Calculated properties

crystal	system	functional	remark	initial-state indium 1s core-electron binding energy minus its mean value in the film without defects [eV]	In 1s binding energy shift without final-state effects, relative to the same atom in the absence of the defect [eV]
a-InGaZnO₄ (cooling rate 3 K/ps)	In atom (bonded to 6 O; 3.15 Å from the defect) at interstitial H (charge -1; as H on metal; nearest metals In at 1.8 Å, Zn at 1.9 Å, Zn at 2.1 Å, Zn at 2.3 Å and In at 3.2 Å)	DFT (r2SCAN)	not checked against measurements; a learned potential made the glass; usually not the lowest form at this charge; includes a lasting rearrangement of the glass; without the cell's charged background, about 0.2 eV higher per unit of positive charge; with the core hole its sign may differ	-0.18	0.08